Calculated properties

Compound; Symmetry; System; Theory; Remark; Result
NiO; R-3m; [0001] axis strained uniaxially by +1.2%; revPBE; doubtful: the k-points may have missed a band edge, or a crossing of bands; electron effective mass 1.00 m_e
GeO8SnZr2; P-4m2; -; PBEsol; -; volume 11.0 Å³/atom
Ir3La; R-3m; ε_biax = +0.8% in the (0001) plane; PBEsol; -; strain normal to the (0001) plane -0.585 %
AlInN4Sc2; Cmmm; [100] axis strained uniaxially by -2%; LAK; -; theoretical band gap 1.53 eV
C3Pb6Si; R3m; -; rev-vdW-DF2; -; density of states within about 0.2 eV of the Fermi level 0.450 states/eV per atom
CSi4; C2/m; at 3 GPa; PET-OMAD-S (machine-learned potential); -; volume 15.6 Å³/atom
Tl2InI3; Cmmm; -; LAK; -; electron effective mass 0.28 m_e
Hf2NaO6Sc; Amm2; -; r2SCAN; -; electron effective mass 0.71 m_e